PBEsol+DMFT gives CrMoN₂ [P4/mmm, No. 123] a theoretical electronic band gap of 0.00 eV.

rev-vdW-DF2 gives Sn₂GeS₆ [R3̄, No. 148] (at 2 GPa) a theoretical electronic band gap of 0.77 eV.

HSE06 predicts that PbSnTeSe [Pmm2] (-1.5% uniaxial strain along [100]) has a theoretical electronic band gap of 0.26 eV.

evGW@r2SCAN gives rorisite (CaFCl) [P4/nmm] a theoretical electronic band gap of 10.24 eV.

HSE06 predicts that CuV₄AlTe₈ [P4̄2m, No. 111] has a theoretical electronic band gap of 0.00 eV.

DD-r2SCANH predicts that ScCl₃ [P2₁/c, No. 14] (at 8 GPa) has a theoretical electronic band gap of 4.55 eV.

HSE06 predicts that ZnTiF6 [P-31c] has a theoretical electronic band gap of 6.50 eV.

HSEsol predicts that wurtzite AlN [P63mc] (+3% shear strain between [1-100] and [11-20]) has a theoretical electronic band gap of 5.57 eV. Experimentally, unstrained AlN (2H, P63mc) has a band gap of 6.2 eV (300 K).

HSE06 predicts that 21R-SiC (+2.25% shear strain between [1-100] and [11-20]) has a theoretical electronic band gap of 2.56 eV. In the lab, unstrained SiC (21R, R3m) shows a band gap of 2.86 eV (4.2 K, indirect, exciton gap (exciton binding energy not added)).

DD-RSH-CAM gives CO₂ [P4₂/mnm, No. 136] (at 4 GPa) a theoretical electronic band gap of 11.90 eV.

LAK predicts that Ta2Si [I4/mmm] has a theoretical electronic band gap of 0.00 eV. In experiments on Ta2Si (I4/mcm), the band gap is 0 eV (metallic, no gap).

LDA gives Os₃Ge [P6₃/mmc, No. 194] a theoretical electronic band gap of 0.00 eV.

rSCAN gives Hf6GaN [R-3] a theoretical electronic band gap of 0.00 eV.

HSE06 predicts that TiGa7 [Fm-3m] (+1% biaxial strain in the (001) plane) has a theoretical electronic band gap of 0.00 eV.

HSE06 predicts that Cd₂Hg₃S₅ [R3m, No. 160] (+2.4% uniaxial strain along [1-100]) has a theoretical electronic band gap of 0.88 eV.

sX-LDA predicts that CuTiO3 [P-1] has a theoretical electronic band gap of 4.72 eV.